We ran DFT (LDA) on a bilayer of α-In2Se3-type In2S3 (fourfold side up) on α-In2Se3-type In2S3 (fourfold side down) in AbBcA AcBbA stacking (at -4% biaxial strain, sites lettered from the bottom, anions in capitals) (remark: not checked against measurements; a layer's own planes slip at some shifts, so it may keep its form only by symmetry) and found that its energy relative to AbBcA BaCcB stacking is 66.34 meV per unit cell and its interlayer spacing between the facing atomic planes is 3.595 Å.
When a bilayer of α-In2Se3-type Al2Te3 (fourfold side up) on α-In2Se3-type Al2Te3 (fourfold side down) midway between AbBcA BaCcB and AbBcA CbAaC stacking (sites lettered from the bottom, anions in capitals) is calculated with DFT (LDA) (remark: not checked against measurements), the energy relative to AbBcA BaCcB stacking is 22.61 meV per unit cell and the interlayer spacing between the facing atomic planes is 3.405 Å.